Calculated properties

At the a learned potential, on slabs that it relaxed and DFT didn't level, Li3GaN2 [Ia-3, #206] shows an area-weighted surface energy of the Wulff shape (MLIP-relaxed slabs, no DFT relaxation) of 1.04 J/m2, a Wulff area fraction of the main facet family from slabs relaxed with a machine-learning potential but not with DFT of 100 %, a Wulff shape flatness (MLIP-relaxed slabs, no DFT relaxation) of 1, an elongation of the Wulff construction from slabs optimized with a machine learning interatomic potential but not with DFT of 1 and a Wulff shape sphericity (MLIP-relaxed slabs, no DFT relaxation) of 0.85.
According to DD-RSH-CAM with spin-orbit coupling, GeSi3C4 [P6_3mc, #186] has a theoretical DD-RSH-CAM direct–fundamental gap difference E_g,dir − E_g of 0.07 eV.